Calculated properties

formula, case, functional, remark, ¹⁷O quadrupole coupling C_Q (eQV_zz/h) [MHz]
amorphous InGaZnO4 (cooled at 3 K/ps), "O atom (bonded to 1 Ga and 2 Zn; 3.63 Å from the defect) at interstitial H (charge -1; as a hydroxyl; nearest metals Ga at 2.4 Å, In at 2.4 Å, Zn at 2.4 Å, In at 2.7 Å and Ga at 3.4 Å)", LAK on r2SCAN geometries, "such values missed their lab check; a learned potential made the glass; metals trap two of the electrons, and in HSE06 such forms are almost never as stable as charge +1; includes a lasting rearrangement of the glass", 2.80